hexagonal epsilon-niobium nitride by r²SCAN -> net magnetization 0.00 μB/atom